DFT results

Compound; System; Method; Remark; Result
N_O defect near the interface between amorphous Al2O3 and the amorphous InGaZn4O7 beneath it; 6.4 Å deep in the a-InGaZn4O7 layer measured from interface 1, bonded to 1 Ga, 1 In and 2 Zn; HISS; "one site in one model; a metastable level in HSE06; includes a wider rearrangement of the stack; the same calculation in HSE06 missed its lab check"; E_t − E_v (+2/-1), a-InGaZn4O7 1.96 eV
Zn_Hf defect near the interface between amorphous HfO2 and the amorphous InGaZn4O7 beneath it; site in the amorphous HfO2 film, 1.7 Å off interface 1, CN = 7 (O); r²SCAN; "one site in one model; the glass itself may hold the carrier; includes a wider rearrangement of the stack; the same calculation in HSE06 missed its lab check"; E_t − E_v (-1/-2), a-InGaZn4O7 0.28 eV